Crystal & Symmetry & Case & Method & Remark & Result & experiment \\
\hline
TaNbN (tantalum niobium nitride) & P2$_1$/m, #11 & (010) face, 6.2 Å thick film & r2SCAN & - & E$_{surf}$ 2.8 J/m^2 & - \\
InAlTe3 & Cc & - & PBEsol & - & Hill shear modulus 14.13 GPa; E$_{Hill}$ 35.29 GPa; Voigt-Reuss-Hill Poisson ratio ν$_{VRH}$ 0.248; polycrystalline longitudinal sound velocity 2.833 km/s; isotropic aggregate V$_S$ 1.639 km/s & - \\
BiIn$_3$S$_6$ (bismuth indium sulfide) & P2$_1$/m, #11 & (010) face, 3.9 Å thick film & HISS+SOC & doubtful: it includes the strain energy of another functional's geometry & E$_{surf}$ 0.2 J/m^2 & - \\
Zr$_2$HfSe$_2$Te$_4$ & P1, #1 & - & HSE06+D3(BJ) & - & density of states within about 0.4 eV of the Fermi energy 0.121 states/eV per atom & - \\
TiNi6Ga & P4/mmm & - & PBEsol & - & cell volume per atom 11 Å^3/atom & - \\
La2Zn4Ga3Sn & C222 & Zr substituting for La, 1 in 6 & SOGGA & doubtful: it includes the strain energy of another functional's geometry & substitution energy E$_{sub}$ 2.0 eV & - \\
Hf$_6$Sn$_2$Ge (hafnium tin germanide) & P$\bar{6}$2m, #189 & - & PET-OMAD-S (machine-learned potential) & - & cell volume per atom 21 Å^3/atom & - \\
HfVAu4 & P4/mmm & - & PET-OMat-S (machine-learned potential) & - & wavenumber of the lowest-lying optical phonon at the Brillouin zone centre (negative if imaginary) 60.77 1/cm & - \\
Ga2S2Te & R-3m & - & HSE06+D3(BJ) & doubtful: it includes the strain energy of another functional's geometry & ΔE$_f$ -0.5 eV atom⁻¹ & - \\
AlGa$_4$PSb$_4$ (100) surface & Imm2, #44 & 6.4 Å thick film & r2SCAN & - & E$_{vac}$ − E$_{CBM}$ 4.7 eV & - \\
NbVMo2B4 & Amm2 & (010) surface, 7.9 Å film & HSE06 & - & density of states within about 0.2 eV of the Fermi energy 0.509 states/eV per atom & - \\
Pd$_3$PtNi$_4$Ge$_2$Ti$_2$ & I4mm, #107 & - & PBEsol & - & cell volume per atom 14 Å^3/atom & - \\
RuB & I41md & (110) surface, 5.0 Å film & r2SCAN & - & vacuum work function 4.6 eV & - \\
Mn$_2$GeSe$_4$ (101) surface & I$\bar{4}$2m, #121 & 15.2 Å thick film & r2SCAN & not the ground state & ⟨d$_{NN}$⟩ 2.404 Å; film thickness (nucleus to nucleus) 14.39 Å; shortest nearest-neighbor distance 2.306 Å & - \\
KAl$_2$NbO$_6$ (potassium aluminum niobium oxide) & C2/c, #15 & (001) face, 5.7 Å thick film & r2SCAN & - & E$_{vac}$ − E$_{CBM}$ 1.9 eV & - \\
CdAlCl$_4$ (cadmium aluminum chloride) & P$\bar{1}$, #2 & freestanding sheet, 2 monolayers & LDA & - & VBM depth below vacuum 6.6 eV & - \\
PdAuCu2Sn2 & Imma & - & PBEsol & - & refractive index n (λ = 589 nm) 1.855; extinction coefficient k at 193 nm 1.849 & - \\
Mg-Y-Ru compound MgY$_6$Ru$_5$ & Immm, #71 & - & MACE-MPA-0 (machine-learned potential) & - & Hill shear modulus 45.89 GPa; E$_{Hill}$ 118.5 GPa; Voigt-Reuss-Hill Poisson ratio ν$_{VRH}$ 0.291; polycrystalline longitudinal sound velocity 4.680 km/s; isotropic aggregate V$_S$ 2.542 km/s; Debye temperature derived from elastic moduli 307.5 K & - \\
Co2AuTe4 & I41/amd & neutral Te-on-Au antisite, 28-site supercell, all Δμ = 0 relative to the elemental phases & HSE06 & doubtful: it includes the strain energy of another functional's geometry & defect formation energy 1.9 eV & - \\
Fe$_5$Si (iron silicide) & P4/mmm, #123 & As dopant on a Si site (As$_{\mathrm{Si}}$), on 1 of 4 sublattice sites & PBEsol & - & density of states within about 0.4 eV of the Fermi energy 0.968 states/eV per atom; degree of spin polarisation around E$_F$ 25.35 %; cell spin magnetic moment 36.87 μ_B; max. atomic spin moment m$_s$ 2.440 μ_B & - \\
Sc-Zr-Sn compound Sc$_3$ZrSn$_2$ & P$\bar{4}$m2, #115 & neutral antisite Sc on the Zr sublattice (Sc$_{\mathrm{Zr}}$), calculated in a cell of 24 atoms & HSE12 & - & density of states within about 0.4 eV of the Fermi energy 0.438 states/eV per atom & - \\
HfK$_2$PoO$_6$ & Fm$\bar{3}$m, #225 & neutral missing K atom (V$_{\mathrm{K}}$), calculated in a cell of 30 atoms & r2SCAN & - & average displacement of first-nearest-neighbor atoms away from the defect site 0.040 Å; largest host-atom relaxation distance 0.062 Å & - \\
YbMgGe (ytterbium magnesium germanide) & Pnma, #62 & (100) face, 7.2 Å thick film & SevenNet-l3i5 (machine-learned potential) & - & E$_{surf}$ 0.7 J/m^2 & - \\
Cr$_3$Mn$_3$Te$_8$ (chromium manganese telluride) & R$\bar{3}$m, #166 & - & PBEsol+DMFT & - & largest screened d-shell local moment in the paramagnetic phase 4.130 μ_B; largest instantaneous d-shell magnetic moment 4.198 μ_B & - \\
ZnVO$_3$ (zinc vanadium oxide) & Pnma, #62 & (100) face, 5.1 Å thick film & HSE06 & - & E$_{vac}$ − E$_{CBM}$ 3.4 eV & - \\
Hf$_6$InGaN (hafnium indium gallium nitride) & P3m1, #156 & - & PET-OMAD-S (machine-learned potential) & - & bulk modulus B$_0$ 120 GPa & - \\
TaS$_2$ (tantalum sulfide) & R$\bar{3}$m, #166 & vanadium dopant on a Ta site, on 1 of 8 sublattice sites & r2SCAN+D3(BJ) & doubtful & cell spin magnetic moment 2.756 μ_B & - \\
hexagonal InGaO3 & P63/mmc & - & TPSS & - & calculated widest band gap in the vicinity of the Fermi level 1.723 eV; calculated highest occupied to lowest unoccupied eigenvalue gap 1.723 eV & InGaO3 (β-Ga2O3 type, C2/m): band gap 3.3 eV (approximate) \\
CrLaCl$_3$F$_3$ & Fmm2, #42 & - & PBEsol & - & ω$_{max}$(Γ) of the simulation cell 537.2 1/cm; max. atomic spin moment m$_s$ 2.459 μ_B & - \\
Ni-Rh-Al compound NiRh$_2$Al$_3$ & P$\bar{3}$m1, #164 & neutral antisite Ni on the Rh sublattice (Ni$_{\mathrm{Rh}}$), relative to the pure elements, supercell of 36 atoms & r2SCAN & - & defect formation energy 0.9 eV & - \\
BaAg$_2$HfSe$_4$ (barium silver hafnium selenide) & I222, #23 & - & GW (G0W0 from r2SCAN) & - & calculated band gap 1.7 eV & - \\
Ni-Sn compound NiSn$_2$ & Fm$\bar{3}$m, #225 & neutral Ni self-interstitial (Ni$_{\mathrm{i}}$), calculated in a cell of 24 atoms & r2SCAN-L & - & density of states within about 0.4 eV of the Fermi energy 0.428 states/eV per atom & - \\